Relaxed structures from a DFT study of atomic I adsorbed on Ni-terminated δ-Ni2Si(100) (axes b < a < c) precovered with 5.7 I per nm²

They can include metastable forms and reference structures, such as a clean host or a free molecule. Learned potentials proposed many of the starting structures, and made any amorphous part.

A slab (I7Ni48Si24), relaxed in rev-vdW-DF2 with the first 32 atoms held:
79
Lattice="10.2355 0 0 -0.551 10.2207 0 0 0 22.5" pbc="T T F"
Ni 0.311 1.679 6
Ni 7.85 4.234 6
Ni 5.154 6.789 6
Ni 2.457 9.344 6
Ni 4.737 0.949 6.646
Ni 2.041 3.504 6.646
Ni 9.58 6.059 6.646
Ni 6.883 8.614 6.646
Si 9.008 0.055 6.872
Si 6.311 2.61 6.872
Si 3.615 5.165 6.872
Si 0.918 7.72 6.872
Si 2.542 1.332 7.232
Si -0.155 3.887 7.232
Si 7.384 6.443 7.232
Si 4.687 8.998 7.232
Ni 8.507 2.226 7.459
Ni 5.81 4.782 7.459
Ni 3.114 7.337 7.459
Ni 0.417 9.892 7.459
Ni 6.777 0.401 8.104
Ni 4.081 2.956 8.104
Ni 1.384 5.511 8.104
Ni 8.923 8.067 8.104
Ni 0.762 2.154 8.508
Ni 8.3 4.709 8.508
Ni 5.604 7.264 8.508
Ni 2.907 9.819 8.508
Ni 9.268 0.329 9.154
Ni 6.571 2.884 9.154
Ni 3.874 5.439 9.154
Ni 1.178 7.994 9.154
Si 4.989 1.216 9.344
Si 2.294 3.769 9.344
Si 9.839 6.324 9.323
Si 7.134 8.888 9.323
Si 8.744 2.473 9.771
Si 6.047 5.031 9.763
Si 3.347 7.587 9.771
Si 0.647 10.135 9.774
Ni 2.776 1.579 9.928
Ni 0.091 4.143 9.922
Ni 7.633 6.705 9.897
Ni 4.93 9.256 9.923
Ni 7.194 0.868 10.596
Ni 4.483 3.381 10.568
Ni 1.828 5.953 10.596
Ni 9.345 8.512 10.602
Ni 0.369 1.739 11.002
Ni 7.929 4.29 11.01
Ni 5.205 6.871 11.01
Ni 2.514 9.405 11.002
Ni 4.718 0.936 11.608
Ni 2.029 3.484 11.608
Ni 9.586 6.051 11.574
Ni 6.875 8.62 11.574
Si 8.98 0.033 11.98
Si 6.28 2.591 11.996
Si 3.598 5.133 11.996
Si 0.898 7.691 11.98
Ni 5.806 4.777 12.172
Si 7.36 6.417 12.182
Si 2.531 1.321 12.269
Ni 8.478 2.2 12.286
Si -0.165 3.865 12.257
Ni 3.089 7.306 12.286
Si 4.665 8.986 12.257
Ni 0.384 9.858 12.286
Ni 6.745 0.359 13.047
Ni 4.088 2.964 13.029
Ni 1.345 5.476 13.047
Ni 8.843 7.982 13.047
I 1.571 0.306 14.636
I 8.977 2.971 14.648
I 3.834 7.845 14.648
I 5.34 1.601 14.819
I 2.659 4.139 14.819
I -0.126 6.633 14.815
I 7.428 9.174 14.815

A slab (I7Ni48Si24), relaxed in rev-vdW-DF2 with the first 32 atoms held:
79
Lattice="10.2355 0 0 -0.551 10.2207 0 0 0 22.5" pbc="T T F"
Ni 0.311 1.679 6
Ni 7.85 4.234 6
Ni 5.154 6.789 6
Ni 2.457 9.344 6
Ni 4.737 0.949 6.646
Ni 2.041 3.504 6.646
Ni 9.58 6.059 6.646
Ni 6.883 8.614 6.646
Si 9.008 0.055 6.872
Si 6.311 2.61 6.872
Si 3.615 5.165 6.872
Si 0.918 7.72 6.872
Si 2.542 1.332 7.232
Si -0.155 3.887 7.232
Si 7.384 6.443 7.232
Si 4.687 8.998 7.232
Ni 8.507 2.226 7.459
Ni 5.81 4.782 7.459
Ni 3.114 7.337 7.459
Ni 0.417 9.892 7.459
Ni 6.777 0.401 8.104
Ni 4.081 2.956 8.104
Ni 1.384 5.511 8.104
Ni 8.923 8.067 8.104
Ni 0.762 2.154 8.508
Ni 8.3 4.709 8.508
Ni 5.604 7.264 8.508
Ni 2.907 9.819 8.508
Ni 9.268 0.329 9.154
Ni 6.571 2.884 9.154
Ni 3.874 5.439 9.154
Ni 1.178 7.994 9.154
Si 4.988 1.222 9.323
Si 2.292 3.771 9.344
Si 9.833 6.324 9.344
Si 7.143 8.879 9.323
Si 8.737 2.47 9.774
Si 6.047 5.028 9.771
Si 3.35 7.586 9.763
Si 0.65 10.142 9.771
Ni 2.784 1.591 9.923
Ni 0.079 4.134 9.928
Ni 7.629 6.699 9.923
Ni 4.936 9.26 9.897
Ni 7.199 0.847 10.603
Ni 4.497 3.423 10.596
Ni 1.787 5.936 10.568
Ni 9.366 8.508 10.596
Ni 0.368 1.739 11.002
Ni 7.908 4.294 11.002
Ni 5.232 6.845 11.01
Ni 2.509 9.426 11.01
Ni 4.729 0.954 11.574
Ni 2.021 3.491 11.608
Ni 9.568 6.039 11.608
Ni 6.889 8.606 11.574
Si 8.987 0.025 11.98
Si 6.283 2.588 11.98
Si 3.583 5.146 11.995
Si 0.901 7.688 11.996
Ni 3.109 7.332 12.172
Si 4.664 8.972 12.182
Si 2.519 1.32 12.257
Ni 8.474 2.192 12.286
Si -0.166 3.876 12.269
Ni 5.78 4.755 12.286
Si 7.373 6.419 12.257
Ni 0.392 9.861 12.286
Ni 6.697 0.315 13.047
Ni 4.048 2.914 13.047
Ni 1.391 5.518 13.029
Ni 8.883 8.031 13.047
I 1.688 0.179 14.649
I 9.11 2.86 14.635
I 6.28 5.526 14.649
I 5.282 1.508 14.815
I 2.643 4.155 14.818
I -0.038 6.694 14.819
I 7.412 9.187 14.816

A slab (I7Ni48Si24), relaxed in rev-vdW-DF2 with the first 32 atoms held:
79
Lattice="10.2355 0 0 -0.551 10.2207 0 0 0 22.5" pbc="T T F"
Ni 0.311 1.679 6
Ni 7.85 4.234 6
Ni 5.154 6.789 6
Ni 2.457 9.344 6
Ni 4.737 0.949 6.646
Ni 2.041 3.504 6.646
Ni 9.58 6.059 6.646
Ni 6.883 8.614 6.646
Si 9.008 0.055 6.872
Si 6.311 2.61 6.872
Si 3.615 5.165 6.872
Si 0.918 7.72 6.872
Si 2.542 1.332 7.232
Si -0.155 3.887 7.232
Si 7.384 6.443 7.232
Si 4.687 8.998 7.232
Ni 8.507 2.226 7.459
Ni 5.81 4.782 7.459
Ni 3.114 7.337 7.459
Ni 0.417 9.892 7.459
Ni 6.777 0.401 8.104
Ni 4.081 2.956 8.104
Ni 1.384 5.511 8.104
Ni 8.923 8.067 8.104
Ni 0.762 2.154 8.508
Ni 8.3 4.709 8.508
Ni 5.604 7.264 8.508
Ni 2.907 9.819 8.508
Ni 9.268 0.329 9.154
Ni 6.571 2.884 9.154
Ni 3.874 5.439 9.154
Ni 1.178 7.994 9.154
Si 4.989 1.214 9.217
Si 2.287 3.783 9.321
Si 9.834 6.327 9.336
Si 7.148 8.876 9.322
Si 8.747 2.495 9.762
Si 6.065 5.036 9.762
Si 3.366 7.58 9.775
Si 0.647 10.157 9.776
Ni 2.785 1.601 9.857
Ni 0.093 4.151 9.927
Ni 7.634 6.704 9.927
Ni 4.942 9.255 9.857
Ni 7.232 0.834 10.575
Ni 4.489 3.433 10.575
Ni 1.814 5.971 10.59
Ni 9.358 8.521 10.59
Ni 2.456 9.343 11.016
Ni 0.308 1.734 11.051
Ni 7.892 4.279 11.078
Ni 5.209 6.79 11.053
Ni 4.71 0.92 11.408
Ni 2.041 3.496 11.587
Ni 9.576 6.056 11.6
Ni 6.876 8.615 11.588
Si 6.284 2.581 11.862
Si 8.957 0.03 11.993
Si 3.592 5.113 11.992
Si 0.89 7.69 12.002
Si 2.504 1.306 12.132
Si 4.664 8.958 12.132
Si -0.164 3.882 12.279
Si 7.378 6.434 12.28
Ni 8.46 2.203 12.379
Ni 5.789 4.734 12.378
Ni 3.123 7.321 12.358
Ni 0.402 9.9 12.357
Ni 6.515 0.447 13.043
Ni 4.141 2.699 13.042
Ni 1.451 5.554 13.063
Ni 8.962 8.138 13.063
I 4.461 0.658 14.637
I 8.046 1.566 14.799
I 5.176 4.287 14.8
I 2.84 7.088 14.819
I 0.184 9.606 14.818
I 0.474 4.154 14.919
I 7.615 7.088 14.919

A slab (I7Ni48Si24), relaxed in rev-vdW-DF2 with the first 32 atoms held:
79
Lattice="10.2355 0 0 -0.551 10.2207 0 0 0 22.5" pbc="T T F"
Ni 0.311 1.679 6
Ni 7.85 4.234 6
Ni 5.154 6.789 6
Ni 2.457 9.344 6
Ni 4.737 0.949 6.646
Ni 2.041 3.504 6.646
Ni 9.58 6.059 6.646
Ni 6.883 8.614 6.646
Si 9.008 0.055 6.872
Si 6.311 2.61 6.872
Si 3.615 5.165 6.872
Si 0.918 7.72 6.872
Si 2.542 1.332 7.232
Si -0.155 3.887 7.232
Si 7.384 6.443 7.232
Si 4.687 8.998 7.232
Ni 8.507 2.226 7.459
Ni 5.81 4.782 7.459
Ni 3.114 7.337 7.459
Ni 0.417 9.892 7.459
Ni 6.777 0.401 8.104
Ni 4.081 2.956 8.104
Ni 1.384 5.511 8.104
Ni 8.923 8.067 8.104
Ni 0.762 2.154 8.508
Ni 8.3 4.709 8.508
Ni 5.604 7.264 8.508
Ni 2.907 9.819 8.508
Ni 9.268 0.329 9.154
Ni 6.571 2.884 9.154
Ni 3.874 5.439 9.154
Ni 1.178 7.994 9.154
Si 2.297 3.77 9.329
Si 7.135 8.884 9.329
Si 4.99 1.216 9.358
Si 9.836 6.33 9.362
Si 8.737 2.477 9.784
Si 6.048 5.025 9.784
Si 3.348 7.582 9.774
Si 0.649 10.139 9.774
Ni 2.78 1.588 9.931
Ni 0.086 4.148 9.915
Ni 7.632 6.697 9.915
Ni 4.93 9.25 9.931
Ni 7.183 0.874 10.572
Ni 4.532 3.387 10.572
Ni 1.8 5.968 10.605
Ni 9.357 8.506 10.605
Ni 0.35 1.727 11.002
Ni 7.913 4.3 11.003
Ni 5.199 6.831 11.002
Ni 2.497 9.387 10.989
Ni 4.7 0.909 11.623
Ni 1.991 3.478 11.564
Ni 9.569 6.048 11.638
Ni 6.86 8.563 11.564
Si 8.963 0.019 11.973
Si 3.582 5.119 11.973
Si 0.894 7.694 12.005
Si 6.216 2.509 12.155
Si 2.549 1.303 12.285
Ni 8.449 2.197 12.288
Si -0.184 3.856 12.25
Ni 5.784 4.722 12.287
Si 7.354 6.412 12.25
Ni 3.086 7.301 12.287
Si 4.659 9.003 12.285
Ni 0.383 9.862 12.287
Ni 6.785 0.328 12.967
Ni 4.008 2.96 12.966
Ni 1.389 5.414 13.073
Ni 8.826 8.066 13.073
I 1.565 0.28 14.64
I 9.068 2.82 14.649
I 6.373 5.373 14.649
I 3.689 7.965 14.64
I -0.11 6.635 14.793
I 2.698 3.983 14.866
I 7.327 9.296 14.866

A slab (I6Ni48Si24), relaxed in rev-vdW-DF2 with the first 32 atoms held:
78
Lattice="10.2355 0 0 -0.551 10.2207 0 0 0 22.5" pbc="T T F"
Ni 0.311 1.679 6
Ni 7.85 4.234 6
Ni 5.154 6.789 6
Ni 2.457 9.344 6
Ni 4.737 0.949 6.646
Ni 2.041 3.504 6.646
Ni 9.58 6.059 6.646
Ni 6.883 8.614 6.646
Si 9.008 0.055 6.872
Si 6.311 2.61 6.872
Si 3.615 5.165 6.872
Si 0.918 7.72 6.872
Si 2.542 1.332 7.232
Si -0.155 3.887 7.232
Si 7.384 6.443 7.232
Si 4.687 8.998 7.232
Ni 8.507 2.226 7.459
Ni 5.81 4.782 7.459
Ni 3.114 7.337 7.459
Ni 0.417 9.892 7.459
Ni 6.777 0.401 8.104
Ni 4.081 2.956 8.104
Ni 1.384 5.511 8.104
Ni 8.923 8.067 8.104
Ni 0.762 2.154 8.508
Ni 8.3 4.709 8.508
Ni 5.604 7.264 8.508
Ni 2.907 9.819 8.508
Ni 9.268 0.329 9.154
Ni 6.571 2.884 9.154
Ni 3.874 5.439 9.154
Ni 1.178 7.994 9.154
Si 4.994 1.22 9.303
Si 2.288 3.779 9.323
Si 9.829 6.323 9.337
Si 7.144 8.877 9.324
Si 8.734 2.472 9.77
Si 6.043 5.022 9.77
Si 3.354 7.585 9.763
Si 0.652 10.146 9.764
Ni 2.788 1.598 9.893
Ni 0.076 4.136 9.927
Ni 7.62 6.686 9.927
Ni 4.939 9.258 9.893
Ni 7.225 0.838 10.609
Ni 4.493 3.426 10.609
Ni 1.782 5.955 10.57
Ni 9.344 8.488 10.57
Ni 0.343 1.758 11.026
Ni 7.903 4.289 11.007
Ni 5.23 6.824 11.026
Ni 2.523 9.415 11.044
Ni 4.749 0.961 11.539
Ni 2.012 3.519 11.575
Ni 9.566 6.045 11.605
Ni 6.899 8.585 11.575
Si 8.986 0.021 12.005
Si 6.288 2.585 11.962
Si 3.584 5.142 12.002
Si 0.901 7.703 11.982
Si 2.497 1.317 12.164
Ni 3.108 7.326 12.195
Si 4.675 8.953 12.164
Ni 0.406 9.887 12.194
Ni 8.466 2.192 12.316
Si -0.187 3.892 12.275
Ni 5.779 4.738 12.317
Si 7.391 6.41 12.274
Ni 6.678 0.299 13.048
Ni 3.985 2.852 13.048
Ni 1.388 5.519 13.034
Ni 8.931 8.071 13.034
I 9.174 2.797 14.674
I 6.344 5.48 14.675
I 4.995 1.221 14.755
I 2.605 4.105 14.813
I 0.202 6.964 14.837
I 7.454 9.211 14.813
